amorphous Ta2O5 with 4.7×10¹⁴ OH/cm², reaction O-[C5H13O2Si]* + Ru(EtCp)2 → O-Ru(EtCp)* + [C5H13O2Si]EtCp (Ru(EtCp)2 = bis(ethylcyclopentadienyl)ruthenium) at a full inhibitor layer of trimethoxy(propyl)silane (bound by Si(nPr)(OMe)3 + H* → SiC5H13O2* + CH4O; 1.6 per nm²), 1.27 nm² periodic slab, gas held at 10 Pa by transition-state theory on HSE06-D3(BJ)//r2SCAN+rVV10 (remark: not checked against measurements; a higher saddle may lie on the way; from a constrained structure, not a true saddle; one patch of a glass that a learned potential made; the products lie above the transition state; the slab has a lower form; with estimated vibrations) -> common logarithm of the forward reaction rate coefficient (per second, from the adsorbed state) at 250 °C -32.4
Si substituting for Al at the Σ5 (310)[001] symmetric tilt grain boundary in CsCl-type NiAl, 3.86 solute atoms per nm² by r²SCAN -> nearest-neighbour Si–Ni spacing (minimum) 2.30 Å, nearest-neighbour Si–Al spacing (minimum) 2.48 Å, minimum Si-Si distance 2.86 Å, Bader charge qB of the Si impurity -0.26 e, increase in normal expansion over the pure, solute-free grain boundary -0.10 Å
H2S adsorbed on TiN(111), with a full layer of O in the places of the next N, and H on one O in three, coverage 1.08 per nm², intact by RPA@PBEsol//r2SCAN+rVV10 (remark: not checked against measurements; an idealized termination) -> electronic adsorption energy ΔE_ads, exothermic negative -0.38 eV
amorphous InGaZnO4 (cooled at 3 K/ps), Ga atom (bonded to 4 O; to 5 O without the defect; 2.73 Å from the defect) at interstitial H (charge -1; as H on metal; nearest metals In at 1.7 Å, Zn at 2.5 Å, Ga at 2.7 Å, Ga at 2.7 Å and Ga at 3.6 Å) by r²SCAN (remark: not checked against measurements; a learned potential made the glass; usually not the lowest form at this charge; includes a lasting rearrangement of the glass; without the cell's charged background, about 0.2 eV higher per unit of positive charge; with the core hole its sign may differ) -> initial-state contribution to the Ga 1s binding energy shift from the average over Ga atoms in the defect-free film -0.46 eV, initial-state ΔBE(Ga 1s) vs. the same atom without the defect -0.62 eV
reaction Ti(CH3CH(CH3)O)4* → Ti(CH3CH(CH3)O)3(CH3C(CH3)O)* + H* on Al-terminated Al3Ti(110) precovered with 5.9 CH3 per nm², 1.87 nm² of surface per periodic cell by RPBE//rev-vdW-DF2 (remark: the barrier may be too low, as DFT didn't follow the whole path) -> Ea,app (from the gas-phase reactant) 6.35 eV
amorphous-phase In2O3, In atom (bonded to 4 O; 2.87 Å from the defect) at an O vacancy (charge 0; the missing O was bonded to 4 In; nearest metals In at 1.8 Å, In at 2.2 Å, In at 2.9 Å, In at 3.0 Å and In at 3.1 Å) by r²SCAN (remark: such values missed their lab check, which had only other elements; a learned potential made the glass; it may ionize in a larger cell; includes a lasting rearrangement of the glass) -> C_Q(¹¹⁵In) 207 MHz, asymmetry ηQ of the quadrupole coupling tensor 0.84
individual tungsten atom adsorbed on Mo(110) with 1/4 ML of tungsten embedded in the first atomic layer by GGA-PBEsol (remark: the same calculation in r2SCAN+rVV10 missed its lab check on metal adatoms; the added element's arrangement is assumed) -> energy of adsorption from the free atom (negative for stable adsorption) -7.378 eV
the gas-phase dissociative ionization e⁻ + SnH3(SMe) → SnH3⁺ + SMe + 2 e⁻ by CCSD(T)//ωB97X-D3(BJ) (remark: not checked against measurements) -> thermochemical threshold at 0 K 10.54 eV